Simulation summary

Crystal	Space group	Case	Functional	Remark	Result
VCdI4	-	neutral V vacancy in a sheet, 36-atom cell	PBEsol	-	total spin moment per cell 13 μB; maximum local spin moment 2.475 μB
ringwoodite (Mg2SiO4)	-	Ir at the Si position, 1 in 4	LDA	-	total spin moment per cell 1 μB; maximum local spin moment 0.605 μB
tetragonal Zr3GeO8	I-42m	W at the Ge position, 1 in 4	r2SCAN	-	total spin moment per cell 2 μB
Cs2LiMnO4	Cmc21	Cl substituting for O (site 2 of 3), 1 in 16	PBEsol	-	total spin moment per cell 9 μB; maximum local spin moment 2.134 μB
tetragonal CsKPdH4	I-4m2	neutral H vacancy, 56-atom cell	r2SCAN	-	total spin moment per cell 1 μB; maximum local spin moment 0.185 μB
monoclinic PbC2N2S2	C2/c	neutral N self-interstitial, 28-atom cell	PBEsol	-	total spin moment per cell 1 μB; maximum local spin moment 0.182 μB
monoclinic BaAl4O7	C2/c	Zn at the Al position (site 2 of 2), 1 in 8	r2SCAN	-	total spin moment per cell 1 μB; maximum local spin moment 0.215 μB
In2Al4As3Sb3	P3m1	neutral Al-on-Sb antisite (site 2 of 3), 48-atom cell	PBEsol	doubtful	total spin moment per cell 0.127 μB; maximum local spin moment 0.015 μB
SnC2N2S2	P-1	Cl substituting for S (site 1 of 2), 1 in 8	LDA	-	total spin moment per cell 1 μB; maximum local spin moment 0.183 μB
rhombohedral Sr3MoO6	R-3	neutral Sr self-interstitial, 40-atom cell	revTPSS	-	total spin moment per cell 2 μB; maximum local spin moment 0.721 μB
CdZnO2	I-42d	neutral Zn vacancy, 32-atom cell	PBEsol+D3(BJ)	-	total spin moment per cell 1.909 μB; maximum local spin moment 0.323 μB
triclinic Na3MgHP2O8	P-1	neutral Na vacancy (3-fold site), 45-atom cell	r2SCAN	-	total spin moment per cell 1 μB; maximum local spin moment 0.097 μB
KAuTe2	P4/mbm	Sb substituting for Te, 1 in 16	LDA	-	total spin moment per cell 0.998 μB; maximum local spin moment 0.220 μB
ramsdellite TiO2	Pnma	In substituting for Ti, 1 in 8	PBEsol	doubtful	total spin moment per cell 0.339 μB; maximum local spin moment 0.073 μB
monoclinic Na5PuO6	C2/m	neutral Pu antisite on the Na site (site 2 of 3), 36-atom cell	PBEsol	-	total spin moment per cell 10 μB
triclinic In2GaAlO6	P1	neutral In vacancy (4-fold site), 30-atom cell	r2SCAN	-	total spin moment per cell 3.001 μB; maximum local spin moment 0.694 μB
Mn4SnO8	C2/m	neutral O vacancy (site 2 of 3), 26-atom cell	LDA	not the ground state	total spin moment per cell 33.99 μB; maximum local spin moment 4.791 μB
triclinic W2O3I4	P-1	Se at the I position (site 3 of 3), 1 in 16	AM05	doubtful	total spin moment per cell 0.110 μB; maximum local spin moment 0.018 μB
zinc-blende ZnS	-	B at the Zn position, 1 in 27	r2SCAN	doubtful	total spin moment per cell 0.250 μB; maximum local spin moment 0.041 μB
cubic ScRhZn4	F-43m	Ti at the Sc position, 1 in 4	PBEsol+SOC	-	total spin moment per cell 0.999 μB; maximum local spin moment 0.790 μB; maximum magnitude of the site-projected orbital moment 0.011 μB
wurtzite MgTe	P63mc	Ir substituting for Mg, 4.17% Ir	PBEsol	-	total spin moment per cell 3 μB; maximum local spin moment 1.357 μB
rhombohedral HgGeF6	R-3	Ag at the Hg position, 1 in 4	optB88-vdW	-	total spin moment per cell 0.999 μB; maximum local spin moment 0.602 μB
cubic CsRbHgTe	F-43m	neutral Te antisite on the Hg site, 32-atom cell	r2SCAN	-	total spin moment per cell 2 μB
orthorhombic Ta2NbVO10	Amm2	neutral vanadium self-interstitial, 28-atom cell	PBEsol	-	total spin moment per cell 5 μB; maximum local spin moment 1.657 μB
Sr2SnO4	P42/ncm	Zn substituting for Sn, 1 in 4	PBEsol+SOC	doubtful: the moment doesn't fit the electron count, so bands are partly filled on this k-mesh	total spin moment per cell 1.781 μB; maximum local spin moment 0.299 μB; maximum magnitude of the site-projected orbital moment 0.013 μB
trigonal CdZn7S6Se2	P3m1	neutral Zn vacancy (site 4 of 7), 48-atom cell	optPBE-vdW	doubtful: the moment doesn't fit the electron count, so bands are partly filled on this k-mesh	total spin moment per cell 0.733 μB; maximum local spin moment 0.075 μB
fergusonite LuNbO4	-	Mn at the Nb position, 1 in 4	PBEsol	-	total spin moment per cell 2 μB; maximum local spin moment 1.500 μB
trigonal Sr3Ga3Ge2TaO14	P321	Pb at the Ga position, 1 in 6	r2SCAN+rVV10	-	total spin moment per cell 1 μB; maximum local spin moment 0.175 μB
orthorhombic Ga2Al2PAs3	Pmm2	neutral interstitial H atom, 32-atom cell	LDA	doubtful: the moment doesn't fit the electron count, so bands are partly filled on this k-mesh	total spin moment per cell 0.668 μB; maximum local spin moment 0.086 μB
monoclinic Mg2Cd2Se3Te	C2	Cu at the Cd position, 12.5% Cu	PBEsol	doubtful: the moment doesn't fit the electron count, so bands are partly filled on this k-mesh	total spin moment per cell 0.725 μB; maximum local spin moment 0.206 μB
hexagonal NaH3PNO3	P6_3	Cd at the Na position, 1 in 6	LDA	-	total spin moment per cell 0.986 μB; maximum local spin moment 0.352 μB
monoclinic Cd6SSe2Te3	Cm	Sb at the Te position (site 2 of 3), 16.7% Sb	PBEsol	doubtful	total spin moment per cell 0.228 μB; maximum local spin moment 0.059 μB